[r2SCAN meta-GGA] TiCo3 [No. 12], Hf at the Ti position (site 1 of 2), 1 out of 9 (remark: doubtful): substitutional energy = 0.4 eV
[r2SCAN+rVV10] HfCo6Ge4Si2 [No. 149], Pb at the Ge position (site 1 of 3), 1 out of 12: substitutional energy = 2.9 eV
[r2SCAN+rVV10] hexagonal GeSb4Te7 [No. 164], Y at the Sb position (site 1 of 2), 1 out of 12 (remark: doubtful): substitutional energy = -3.6 eV
[r2SCAN meta-GGA] LaYIrZn [No. 216], Gd at the La position, 1 out of 8: substitutional energy = -0.2 eV
[WC] Na3WO4Cl [No. 129], S at the O position, 1 out of 16 (remark: doubtful: it includes the strain energy of another functional's geometry): substitutional energy = 2.7 eV
[DFT (PBEsol)] Sr6ZnIn [No. 12], Y at the Sr position (12-fold site), 1 out of 24: substitutional energy = 0.9 eV
[PET-MAD-S 1.6 (machine-learned potential)] MgTiZn2 [No. 123], Li at the Zn position, 1 out of 16: substitutional energy = 0.7 eV
[r2SCAN meta-GGA] RbSO2H [No. 12], F at the O position (site 2 of 3), 1 out of 16: substitutional energy = 0.7 eV
[PET-OMat-S (machine-learned potential)] L12 CrNi3, Mo at the Cr position, 1 out of 8: substitutional energy = -0.1 eV
[DFT (PBEsol)] filled skutterudite BaRu4Sb12, Ni at the Ru position, 1 out of 8: substitutional energy = -0.5 eV
[HSE06+D3(BJ)] As2Se3 [C2/m], Sc substituting for As (6-fold site), 1 in 12 (remark: doubtful: it includes the strain energy of another functional's geometry): substitutional energy = -4.7 eV
[PET-OMAD-S (machine-learned potential)] CuAlSTe [No. 24], Ge at the Al position, 1 out of 8: substitutional energy = 1.8 eV